First-principles data

According to r²SCAN, (O2)_i in a-InGaZnO4 (charge -2, as a peroxide ion, with O bonded to Ga at 1.96 Å, Zn at 2.19 Å, Zn at 2.25 Å, In at 2.65 Å, and O bonded to Ga at 2.13 Å, In at 2.18 Å) (remark: a learned potential made the glass) has an O–O bond distance of 1.546 Å, a highest local vibrational mode frequency of the defect (harmonic, frozen host) of 812 cm^-1 and a mean Bader charge on those oxygen atoms of -0.73 e.